* α-quartz SiO2 [P3221], Sn on Si's site next to interstitial H, charge 0, spin 1/2, about C1 symmetry: DFT-HSE06 net spin on all the H atoms 0.00 electrons, net spin on all the O atoms 0.50 electrons, net spin on all the Si atoms 0.01 electrons, net spin on all the Sn atoms 0.49 electrons
* beta-Si3N4 [P63/m], vacancy of N next to interstitial H, charge -3, spin 1/2, on the N site with 3 Si at a mean 1.74 Å, about Cs symmetry: DD-PBE0 on HSE06 geometries net spin on all the H atoms 0.01 electrons, net spin on all the N atoms 0.30 electrons, net spin on all the Si atoms 0.68 electrons
* diamond cubic Si [Fd-3m], Pt on Si's site next to interstitial H, charge 0, spin 1/2, about Cs symmetry: PBEsol on HSE06 geometries net spin on all the H atoms 0.01 electrons, net spin on all the Pt atoms 0.16 electrons, net spin on all the Si atoms 0.83 electrons